{"formula": "tin at the Σ13 (31-40)[0001] symmetric tilt boundary of hexagonal close-packed Ru", "case": "most energetically favourable site, 1 impurity atom per 0.83 nm²", "xc": "r²SCAN", "distance from the Sn solute to the nearest Ru atom [Å]": 2.70, "Bader charge of solute Sn [e]": 0.60, "Voronoi volume V_V of solute Sn [Å3]": 16.8}